HSE06 ΔSCF predicts that an O atom (bonded to 3 Al at 1.80 to 1.87 Å; 2.7 Å from the defect's centre; 4.6 Å into the amorphous Al2O3 from the interface) at an O vacancy (charge +2; 4.4 Å into the amorphous Al2O3 from the interface) in a stack of Al₂O₃ on SiO₂ (both amorphous) (remark: atoms' shifts narrowly missed their lab check; one small model of the interface; includes a wider rearrangement of the stack) has an E_B(O 1s, with defect) − E_B(O 1s, same atom without defect) of 2.99 eV.